Simulation summary

vdW-DF-cx gives vacancy-ordered double perovskite rubidium hexaiodoplatinate a net magnetic moment μ of 0.00 μB per atom. r²SCAN+rVV10 gives MgNiAl6V8O32 (R3, rhombohedral) a theoretical electronic band gap of 1.20 eV.